Calculated properties

1. bare monoclinic ZrO2(-111), surface O atom (bonded to 2 Zr, and to Hf of the adsorbate; 0.1 Å below the adsorbate-free surface's top heavy atom; one of 2 alike) beside the adsorbed product of the step HfCl3* → HfCl2* + Cl* (earlier: HfCl4 dissociates at its bond to Cl), coverage 0.75 per nm²: r2SCAN on r2SCAN+rVV10 geometries (remark: the product may have lower forms) Bader charge of O (ground state) -1.31 e, Bader charge of O (with the core hole, counting its charge) -0.81 e
2. surface-hydroxylated (0001) α-Al2O3 (areal density of bridging OH = 15.3 nm⁻²), O atom (in CH4AlO; bonded to H and Al; accepting an H bond from O) of the adsorbed product of the step O-AlMe2* + H2O → O-AlMe(OH)* + CH4 (earlier: AlMe3 monomer binds at O-H and loses Me as CH4), at a coverage of 0.73/nm²: r2SCAN on r2SCAN+rVV10 geometries (remark: the product may have lower forms) Bader charge of O (ground state) -1.47 e, Bader charge of O (with the core hole, counting its charge) -0.85 e, adsorbate's gain of Bader electrons with the core hole (which overstates the charge transfer) 0.12
3. bixbyite In2O3 (Ia-3, cubic), N–Zr complex (N_O–Zr_In), net charge 0, at the In lattice position having 6 O atoms 2.13 to 2.23 Å away: r2SCAN meta-GGA Bader charge of O (one atom 3.2 Å from the defect's centre) -1.29 e, Bader charge of O (one atom 3.4 Å from the defect's centre) -1.29 e, Bader charge of In (one atom 3.5 Å from the defect's centre) 1.93 e, Bader charge of O (mean over 2 atoms 3.6 Å from the defect's centre) -1.29 e, Bader charge of In (one atom 3.9 Å from the defect's centre) 1.93 e, Bader charge of O (one atom 4.4 Å from the defect's centre) -1.29 e
4. hydroxyl-covered anatase TiO2(001) with a terminal OH density of 4.7 × 10¹⁴ cm⁻², surface O atom (bonded to 2 Ti; 0.9 Å below the surface's top heavy atom; one of 6 alike): r2SCAN on r2SCAN+rVV10 geometries (remark: the real surface's full reconstruction is left out) Bader charge of O (ground state) -1.07 e, Bader charge of O (with the core hole, counting its charge) -0.68 e, range of the initial-state O 1s shifts over the like atoms (highest less lowest) 0.28 eV
5. amorphous HfO2 between Ru(0001) electrodes, O atom (bonded to 2 Hf at 1.99 to 2.12 Å and 1 Ru at 2.30 Å; 1.9 Å into the amorphous HfO2 from the electrode's outer plane) in a stack: r2SCAN meta-GGA (remark: one small model of the interface; the stack has a lower, rebuilt form) Bader charge of O (ground state) -1.25 e, gain of electrons on the atom with a core hole (in the bands within about 1 eV of the Fermi level) -0.01
6. (OH + H)/AlN(10-10) (one Al-OH bond per top Al, one N-H bond per top N), surface O atom (bonded to 2 H and Al; donating an H bond to Cl, donating an H bond to O; 0.1 Å above the adsorbate-free surface's top heavy atom) beside reacted HCl (split into Cl (with no bond to the surface) and H (on O)), at a coverage of 1.08/nm²: r2SCAN on r2SCAN+rVV10 geometries (remark: the surface is metastable, as it has a lower form; other products may be lower) Bader charge of O (ground state) -1.46 e, Bader charge of O (with the core hole, counting its charge) -0.88 e
7. SiC (F-43m, cubic), O substituting for C at the (111) coherent twin boundary, rotation-type twin, total supercell charge 0: r2SCAN meta-GGA (remark: the charge may not stay on the guest) Bader charge of O (on the site nearest the fault plane) -1.72 e, distance from O to its nearest atom (on the site nearest the fault plane) 1.857 Å, Bader charge of O (far from the fault) -1.72 e, distance from O to its nearest atom (far from the fault) 1.873 Å, relaxation volume (far from the fault) 0.4 Å³
8. amorphous SiO2 with 4.1 OH groups/nm², surface O atom (bonded to N of the adsorbate; 0.3 Å above the adsorbate-free surface's top heavy atom) beside reacted NF3 (split into FNO (with O from the slab, with no bond to the surface) and 2 × F (on Si)), at a coverage of 0.69/nm²: r2SCAN on r2SCAN+rVV10 geometries (remark: one small patch, and a learned potential made the glass; the surface is metastable, as it has a lower form; other products may be lower) Bader charge of O (ground state) -0.53 e
9. sinoite (Si2N2O), Bi on the Si site (Bi_Si), charge state +1: r2SCAN meta-GGA Bader charge of O (one atom 2.0 Å from the defect's centre) -1.29 e, Bader charge of N (mean over 3 atoms 2.0 Å from the defect's centre) -1.90 e, Bader charge of Si (mean over 4 atoms 3.1 Å from the defect's centre) 3.13 e, Bader charge of N (mean over 2 atoms 3.2 Å from the defect's centre) -2.30 e, Bader charge of Si (mean over 2 atoms 3.2 Å from the defect's centre) 3.12 e, Bader charge of O (one atom 3.3 Å from the defect's centre) -1.64 e
10. m-HfO2, H–N complex (H_i–N_i), charge state +2: r2SCAN meta-GGA Bader charge of O (one atom 3.9 Å from the defect's centre) -1.33 e, Bader charge of O (one atom 4.2 Å from the defect's centre) -1.33 e
11. wurtzite ZnO (P63mc), In on Zn's site next to Sn on Zn's site, charge +1: r2SCAN meta-GGA Bader charge of O (one atom 3.6 Å from the defect's centre) -1.28 e, Bader charge of Zn (one atom 3.6 Å from the defect's centre) 1.27 e, Bader charge of O (one atom 3.7 Å from the defect's centre) -1.28 e, Bader charge of Zn (one atom 3.7 Å from the defect's centre) 1.26 e, Bader charge of Zn (one atom 4.3 Å from the defect's centre) 1.27 e
12. tetragonal GeO2, Ti on the Ge site (Ti_Ge), charge state 0: r2SCAN meta-GGA Bader charge of O (mean over 4 atoms 1.9 Å from the defect's centre) -1.26 e, Bader charge of O (mean over 2 atoms 2.0 Å from the defect's centre) -1.26 e, Bader charge of Ge (mean over 2 atoms 2.9 Å from the defect's centre) 2.59 e, Bader charge of O (mean over 4 atoms 3.3 Å from the defect's centre) -1.29 e, Bader charge of O (mean over 3 atoms 3.4 Å from the defect's centre) -1.29 e, Bader charge of O (mean over 2 atoms 5.2 Å from the defect's centre) -1.29 e